DFT results

According to DFT-r2SCAN, Mg4NiPd2 (R-3m) has an interband ε2 (3 eV) of 6.7 and an interband ε2 (5 eV) of 3.2.
At the DFT-r2SCAN level, NbCoNiRh (Pmmm) shows an interband ε2 (0.5 eV) of 23, an interband ε2 (0.75 eV) of 23, an interband ε2 (1 eV) of 26, an interband ε2 (1.25 eV) of 38, an interband ε2 (1.5 eV) of 48 and an interband ε2 (2 eV) of 47.
According to DFT-r2SCAN, tetragonal TaFe2Al5 (No. 139) has an interband ε2 (3 eV) of 16 and an interband ε2 (5 eV) of 13.
According to DFT-r2SCAN, monoclinic Tb2Al3Si2 (No. 12) has an interband ε2 (0.5 eV) of 33, an interband ε2 (0.75 eV) of 32, an interband ε2 (1 eV) of 32, an interband ε2 (1.25 eV) of 30, an interband ε2 (1.5 eV) of 29 and an interband ε2 (2 eV) of 27.
At the DFT-r2SCAN level, Ba2Mg3In (R-3m) shows an interband ε2 (3 eV) of 9.2 and an interband ε2 (5 eV) of 2.4.
According to DFT-r2SCAN, monoclinic Zr2Pt4Zn3 (No. 12) has an interband ε2 (0.5 eV) of 49, an interband ε2 (0.75 eV) of 40, an interband ε2 (1 eV) of 32, an interband ε2 (1.25 eV) of 27, an interband ε2 (1.5 eV) of 27 and an interband ε2 (2 eV) of 23.
According to DFT-r2SCAN, Sc6MgAl (P4/mmm) has an interband ε2 (0.5 eV) of 64, an interband ε2 (0.75 eV) of 50, an interband ε2 (1 eV) of 34, an interband ε2 (1.25 eV) of 27, an interband ε2 (1.5 eV) of 22 and an interband ε2 (2 eV) of 13.
According to DFT-r2SCAN, orthorhombic Sc7Pd2Se2 (No. 44) has an interband ε2 (0.5 eV) of 43, an interband ε2 (0.75 eV) of 35, an interband ε2 (1 eV) of 29, an interband ε2 (1.25 eV) of 25, an interband ε2 (1.5 eV) of 19 and an interband ε2 (2 eV) of 11.
According to DFT-r2SCAN, tetragonal ZrAg2Zn (No. 99) has an interband ε2 (3 eV) of 8.4 and an interband ε2 (5 eV) of 6.6.
According to DFT-r2SCAN, tetragonal Zr2VZnN (No. 123) has an interband ε2 (3 eV) of 15 and an interband ε2 (5 eV) of 7.6.
At the DFT-r2SCAN level, orthorhombic BaRhAl4 (No. 51) shows an interband ε2 (3 eV) of 14 and an interband ε2 (5 eV) of 7.3.
According to DFT-r2SCAN, orthorhombic Sc2RuIrGa4 (No. 38) has an interband ε2 (0.5 eV) of 69, an interband ε2 (0.75 eV) of 49, an interband ε2 (1 eV) of 32, an interband ε2 (1.25 eV) of 27, an interband ε2 (1.5 eV) of 19 and an interband ε2 (2 eV) of 13.
At the r2SCAN+rVV10 level, rhombohedral Ag4GeSb3Te8 (No. 166) shows an interband ε2 (3 eV) of 17 and an interband ε2 (5 eV) of 2.0.
At the DFT-r2SCAN level, monoclinic YMg2Ga4 (No. 15) shows an interband ε2 (0.5 eV) of 62, an interband ε2 (0.75 eV) of 50, an interband ε2 (1 eV) of 38, an interband ε2 (1.25 eV) of 25, an interband ε2 (1.5 eV) of 23 and an interband ε2 (2 eV) of 24.
At the DFT-r2SCAN level, tetragonal In3Ga4 (No. 139) shows an interband ε2 (3 eV) of 4.3 and an interband ε2 (5 eV) of 0.91.
At the DFT-r2SCAN level, Sc6Cu7Zn16 (Fm-3m) shows an interband ε2 (0.5 eV) of 116, an interband ε2 (0.75 eV) of 87, an interband ε2 (1 eV) of 73, an interband ε2 (1.25 eV) of 37, an interband ε2 (1.5 eV) of 21 and an interband ε2 (2 eV) of 16.
According to DFT-r2SCAN, Nb7S8 (P3m1) has an interband ε2 (0.5 eV) of 70, an interband ε2 (0.75 eV) of 46, an interband ε2 (1 eV) of 26, an interband ε2 (1.25 eV) of 18, an interband ε2 (1.5 eV) of 19 and an interband ε2 (2 eV) of 17.
According to DFT-r2SCAN, tetragonal TaSiAs (No. 129) has an interband ε2 (0.5 eV) of 22, an interband ε2 (0.75 eV) of 20, an interband ε2 (1 eV) of 16, an interband ε2 (1.25 eV) of 16, an interband ε2 (1.5 eV) of 14 and an interband ε2 (2 eV) of 17.
At the r2SCAN+rVV10 level, orthorhombic BaSrCuTe3 (No. 63) shows an interband ε2 (3 eV) of 1.6 and an interband ε2 (5 eV) of 7.3.
At the DFT-r2SCAN level, Ag2GaAl (Pmm2) shows an interband ε2 (0.5 eV) of 70, an interband ε2 (0.75 eV) of 54, an interband ε2 (1 eV) of 57, an interband ε2 (1.25 eV) of 58, an interband ε2 (1.5 eV) of 44 and an interband ε2 (2 eV) of 23.
At the DFT-r2SCAN level, AcMg6In2 (P4/mmm) shows an interband ε2 (0.5 eV) of 71, an interband ε2 (0.75 eV) of 47, an interband ε2 (1 eV) of 49, an interband ε2 (1.25 eV) of 55, an interband ε2 (1.5 eV) of 35 and an interband ε2 (2 eV) of 23.
At the DFT-r2SCAN level, rhombohedral LaMg2Ag2In2 (No. 166) shows an interband ε2 (0.5 eV) of 53, an interband ε2 (0.75 eV) of 42, an interband ε2 (1 eV) of 24, an interband ε2 (1.25 eV) of 15, an interband ε2 (1.5 eV) of 14 and an interband ε2 (2 eV) of 17.
At the DFT-r2SCAN level, hexagonal CaRh3ZnGa (No. 187) shows an interband ε2 (3 eV) of 6.6 and an interband ε2 (5 eV) of 5.8.
According to DFT-r2SCAN, ZrNbN2 (Pbcm) has an interband ε2 (3 eV) of 11 and an interband ε2 (5 eV) of 7.9.